First-principles data

HSE06 on r2SCAN geometries run on amorphous In-Ga-Zn oxide (In:Ga:Zn = 2:3:1), O atom (bonded to 1 In and 3 Ga at 1.92 to 2.43 Å), defect-free, quenched sample 6 (remark: such values missed their lab check; a learned potential made the glass) finished: ¹⁷O quadrupole coupling constant (C_Q) = 2.68 MHz
LAK on r2SCAN geometries run on amorphous In-Ga-O with In:Ga = 1:5, O atom (bonded to 3 Ga; 2.85 Å from the defect) at an O vacancy (charge 0; the missing O was bonded to 3 Ga; nearest metals Ga at 1.4 Å, Ga at 1.7 Å, Ga at 2.1 Å, Ga at 3.1 Å and Ga at 3.6 Å) (remark: such values missed their lab check; a learned potential made the glass) finished: ¹⁷O quadrupole coupling constant (C_Q) = 4.68 MHz
HSE06 on r2SCAN geometries run on amorphous In-Ga-Zn oxide (In:Ga:Zn = 3:2:1), O atom (bonded to 4 In at 2.20 to 2.23 Å), defect-free, quenched sample 8 (remark: such values missed their lab check; a learned potential made the glass) finished: ¹⁷O quadrupole coupling constant (C_Q) = -2.09 MHz
HSE06 on r2SCAN geometries run on amorphous In-Ga-O with In:Ga = 2:1, O atom (bonded to 3 In and 1 Ga; 3.67 Å from the defect) at two interstitial H from a split H2 (charge 0; as one H on metal and a hydroxyl; the metals nearest to either H are In at 1.7 Å, Ga at 2.5 Å, In at 2.7 Å, In at 2.8 Å and In at 3.0 Å) (remark: such values missed their lab check; a learned potential made the glass) finished: ¹⁷O quadrupole coupling constant (C_Q) = 2.01 MHz
r2SCAN run on amorphous Ga-Zn oxide (Ga:Zn = 5:1), O atom (bonded to 3 Ga; 3.04 Å from the defect) at interstitial H (charge -1; as H on metal; nearest metals Zn at 1.6 Å, Ga at 1.7 Å, Ga at 3.0 Å, Ga at 3.1 Å and Ga at 3.6 Å) (remark: such values missed their lab check; a learned potential made the glass; usually not the lowest form at this charge) finished: ¹⁷O quadrupole coupling constant (C_Q) = 6.29 MHz, quadrupolar asymmetry = 0.22
r2SCAN run on amorphous InGaZnO_x (In/Ga/Zn molar ratio 1/4/1), O atom (bonded to 1 In and 2 Ga at 1.82 to 2.17 Å), sample 5, generated by quenching, no defect introduced (remark: such values missed their lab check; a learned potential made the glass) finished: ¹⁷O quadrupole coupling constant (C_Q) = 5.40 MHz, quadrupolar asymmetry = 0.08
r2SCAN run on amorphous InGaZnO_x (In/Ga/Zn molar ratio 1/3/6), O atom (bonded to 4 Zn; 2.77 Å from the defect) at an O vacancy with one H 2.9 Å away (charge -1; as H on metal; the missing O was bonded to 1 Ga and 3 Zn; the metals nearest to the vacant site are Zn at 1.7 Å, Ga at 1.7 Å, Zn at 1.7 Å, Zn at 2.6 Å and Zn at 2.9 Å) (remark: such values missed their lab check; a learned potential made the glass; metals trap two of the electrons, and in HSE06 such forms are almost never as stable as charge +1) finished: ¹⁷O quadrupole coupling constant (C_Q) = -2.68 MHz, quadrupolar asymmetry = 0.52
r2SCAN run on amorphous In-Zn-O with In:Zn = 1:1, O atom (bonded to 1 In and 3 Zn at 1.95 to 2.13 Å), sample 7, generated by quenching, no defect introduced (remark: such values missed their lab check; a learned potential made the glass) finished: ¹⁷O quadrupole coupling constant (C_Q) = 2.19 MHz, quadrupolar asymmetry = 0.83
r2SCAN run on amorphous Ga-Zn-O with Ga:Zn = 2:1, O atom (bonded to 2 Ga and 1 Zn; 2.82 Å from the defect) at an O vacancy (charge +2; the missing O was bonded to 2 Ga and 1 Zn; nearest metals Zn at 1.7 Å, Ga at 2.2 Å, Ga at 2.6 Å, Ga at 3.1 Å and Zn at 3.1 Å) (remark: such values missed their lab check; a learned potential made the glass; includes a lasting rearrangement of the glass) finished: ¹⁷O quadrupole coupling constant (C_Q) = 5.95 MHz, quadrupolar asymmetry = 0.49
HSE06 on r2SCAN geometries run on amorphous Ga-Zn oxide (Ga:Zn = 1:2), O atom (bonded to 1 Ga and 3 Zn; 3.10 Å from the defect) at an O vacancy with one H 3.8 Å away (charge -1; as H on metal; the missing O was bonded to 2 Ga and 1 Zn; the metals nearest to the vacant site are Zn at 1.7 Å, Ga at 1.8 Å, Zn at 2.1 Å, Zn at 2.4 Å and Zn at 2.8 Å) (remark: such values missed their lab check; a learned potential made the glass; metals trap two of the electrons, and in HSE06 such forms are almost never as stable as charge +1) finished: ¹⁷O quadrupole coupling constant (C_Q) = 1.81 MHz
r2SCAN run on amorphous In-Ga oxide (In:Ga = 1:2), O atom (bonded to 2 In and 2 Ga; 2.44 Å from the defect) at an O vacancy (charge 0; the missing O was bonded to 1 In and 2 Ga; nearest metals Ga at 1.5 Å, In at 1.5 Å, Ga at 2.5 Å, Ga at 3.3 Å and In at 3.4 Å) (remark: such values missed their lab check; a learned potential made the glass) finished: ¹⁷O quadrupole coupling constant (C_Q) = 2.86 MHz, quadrupolar asymmetry = 0.71
LAK on r2SCAN geometries run on amorphous Ga2O3 (a-Ga2O3), O atom (neighbours Ga at 1.76 Å (which has 4 O), Ga at 1.90 Å (4 O), Ga at 2.05 Å (6 O); 3.6 Å from the defect) at an O vacancy with one H 2.3 Å away (charge -1; as H on metal; the missing O was bonded to 3 Ga; the metals nearest to the vacant site are Ga at 1.0 Å, Ga at 1.7 Å, Ga at 3.0 Å, Ga at 3.5 Å and Ga at 3.6 Å) (remark: such values missed their lab check; a learned potential made the glass; metals trap two of the electrons; includes a lasting rearrangement of the glass) finished: ¹⁷O quadrupole coupling constant (C_Q) = 5.30 MHz, quadrupolar asymmetry = 0.62
HSE06 on r2SCAN geometries run on amorphous In-Ga-Zn oxide (In:Ga:Zn = 2:1:1), O atom (bonded to 3 In and 1 Zn; 3.88 Å from the defect) at an O vacancy holding one H (charge -1; as H on metal; the missing O was bonded to 3 In and 1 Zn; nearest metals In at 1.8 Å, In at 2.1 Å, Zn at 2.2 Å, In at 2.3 Å and Ga at 3.2 Å) (remark: such values missed their lab check; a learned potential made the glass; it may ionize in a larger cell; metals trap two of the electrons, and in HSE06 such forms are almost never as stable as charge +1) finished: ¹⁷O quadrupole coupling constant (C_Q) = 3.60 MHz
r2SCAN run on amorphous In-Ga-O with In:Ga = 3:1, O atom (bonded to 2 In and 1 Ga; 3.74 Å from the defect) at an O vacancy holding one H (charge +1; as H on metal; the missing O was bonded to 2 In and 2 Ga; nearest metals Ga at 1.9 Å, In at 2.3 Å, Ga at 2.4 Å, In at 2.5 Å and Ga at 3.4 Å) (remark: such values missed their lab check; a learned potential made the glass; the structure isn't a minimum in HSE06; includes a lasting rearrangement of the glass) finished: ¹⁷O quadrupole coupling constant (C_Q) = 5.45 MHz, quadrupolar asymmetry = 0.16
r2SCAN run on amorphous In-Zn-O with In:Zn = 5:1, O atom (bonded to 3 In; 3.97 Å from the defect) at interstitial H (charge +1; as a hydroxyl; nearest metals Zn at 2.4 Å, In at 2.6 Å, In at 2.7 Å, In at 3.0 Å and In at 3.1 Å) (remark: such values missed their lab check; a learned potential made the glass) finished: ¹⁷O quadrupole coupling constant (C_Q) = -5.02 MHz, quadrupolar asymmetry = 0.82
r2SCAN run on amorphous InGaZnO_x (In/Ga/Zn molar ratio 1/3/2), O atom (bonded to 2 In and 2 Ga at 1.89 to 2.32 Å), sample 6, generated by quenching, no defect introduced (remark: such values missed their lab check; a learned potential made the glass) finished: ¹⁷O quadrupole coupling constant (C_Q) = -2.98 MHz, quadrupolar asymmetry = 0.69